Computed values

We ran r²SCAN ΔSCF on r²SCAN+rVV10 geometries on a C atom (bonded to 3 H and C) of intact adsorbed HexSH on bare Ru(0001) (coverage 0.99 per nm²) (remark: its lab check passed, but had no case like this; at best metastable, as a reacted form is lower) and found that its C 1s binding energy (referenced to the Fermi level, calibrated to one measured line) is 284.39 eV. We ran r²SCAN ΔSCF on r²SCAN+rVV10 geometries on a C atom (in C2H5Ga; bonded to 2 H, C and Ga) of reacted GaEt3 (split into C2H5Ga (on Al and Ru) and 2 × C2H5 (on Ru)) on bare RuAl(110) (coverage 1.00 per nm²) (remark: its lab check passed, but had no case like this; other products may be lower) and found that its C 1s binding energy (referenced to the Fermi level, calibrated to one measured line) is 283.91 eV. We ran PBEsol ΔSCF on r²SCAN+rVV10 geometries on a C atom (bonded to O and 2 C) of intact adsorbed acetylacetone (enol) on clean, distorted cubic TaN(100) surface (at a coverage of 0.65/nm²) (remark: its lab check passed, but had no case like this; the thin slab distorts; the surface is metastable, as it has a lower form; the slab is probably too thin, so it may be 0.4 eV off; at best metastable, as a reacted form is lower) and found that its C 1s binding energy (referenced to the Fermi level, calibrated to one measured line) is 286.29 eV. When a C atom (bonded to 3 H and Si; one of 3 alike) of intact adsorbed SiMe3Cl on clean (110) surface of molybdenum (at a coverage of 0.89/nm²) is calculated with PBEsol ΔSCF on r²SCAN+rVV10 geometries (remark: its lab check passed, but had no case like this; at best metastable, as a reacted form is lower), the C 1s binding energy (referenced to the Fermi level, calibrated to one measured line) is 284.40 eV. When a C atom (bonded to 3 H and N; C-N 1.46 Å) of intact adsorbed ZrCp(NMe2)3 on amorphous InGaZnO₄ bearing 6.9 OH groups per square nanometer (at a coverage of 0.86/nm²) is calculated with r²SCAN ΔSCF on r²SCAN+rVV10 geometries (remark: its lab check passed, but had no case like this; one small patch, and a learned potential made the glass; the surface is metastable, as it has a lower form; at best metastable, as a reacted form is lower), the C 1s binding energy (referenced to the vacuum level of the adsorbate-free surface, calibrated to one measured line) is 289.56 eV. We ran RPBE ΔSCF on r²SCAN+rVV10 geometries on a C atom (bonded to 2 H, N and C; one of 2 alike) of intact adsorbed HNEt2 on clean (010) face of orthorhombic NiSi (Pnma, shortest axis b) (at a coverage of 0.89/nm²) (remark: its lab check passed, but had no case like this; the thin slab distorts; the surface is metastable, as it has a lower form) and found that its C 1s binding energy (referenced to the Fermi level, calibrated to one measured line) is 286.28 eV. We ran PBEsol ΔSCF on r²SCAN+rVV10 geometries on a C atom (in C8H25N4Sn; bonded to 3 H and N; one of 8 alike) of reacted Sn(NMe2)4 (turned into C8H25N4Sn (with H from the slab, on O)) on amorphous SiO₂ bearing 4.1 OH groups per square nanometer (at a coverage of 0.69/nm²) (remark: its lab check passed, but had no case like this; one small patch, and a learned potential made the glass; the surface is metastable, as it has a lower form; other products may be lower) and found that its C 1s binding energy (referenced to the vacuum level of the adsorbate-free surface, calibrated to one measured line) is 291.18 eV. We ran r²SCAN ΔSCF on r²SCAN+rVV10 geometries on a C atom (in C2F3O; bonded to 3 F and C) of reacted CF3COOH (split into OH (on Co and Si) and C2F3O (on Co and Si)) on clean CoSi₂(111) surface with Si–Co–Si trilayer termination (at a coverage of 0.91/nm²) (remark: its lab check passed, but had no case like this; other products may be lower) and found that its C 1s binding energy (referenced to the Fermi level, calibrated to one measured line) is 291.26 eV. When a C atom (bonded to 2 C and N) of intact adsorbed aniline on clean Si(100)-p(2×2) surface with asymmetric dimers (at a coverage of 0.85/nm²) is calculated with PBEsol ΔSCF on r²SCAN+rVV10 geometries (remark: less sure, as electrons probably drifted into a level that the hole pulls down), the C 1s binding energy (referenced to the vacuum level of the adsorbate-free surface, calibrated to one measured line) is 290.87 eV. We ran RPBE ΔSCF on r²SCAN+rVV10 geometries on a C atom (bonded to H and 2 C, and to Ir of the surface; C-C 1.49 to 1.52 Å, C-surface Ir 2.19 Å) of intact adsorbed RuCp2 on bare Ir(111) (coverage 0.98 per nm²) (remark: its lab check passed, but had no case like this; partly dissociated, with a bond stretched by over 18%; at best metastable, as a reacted form is lower) and found that its C 1s binding energy (referenced to the Fermi level, calibrated to one measured line) is 284.09 eV. We ran r²SCAN ΔSCF on HSE06 geometries on the mean line of the regular C atoms inside the 4H-SiC in a stack of SiO₂ on 4H-SiC(0001) and (000-1) (remark: one small model of the interface) and found that its C 1s core-level binding energy referenced to the VBM of 4H-SiC and calibrated against one experimental peak is 281.81 eV. We ran RPBE ΔSCF on r²SCAN+rVV10 geometries on a C atom (bonded to H and 2 C) of intact adsorbed acetylacetone (enol) on clean C54-TiSi₂(001) (at a coverage of 0.64/nm²) (remark: its lab check passed, but had no case like this; the thin slab distorts; the surface is metastable, as it has a lower form) and found that its C 1s binding energy (referenced to the Fermi level, calibrated to one measured line) is 284.17 eV.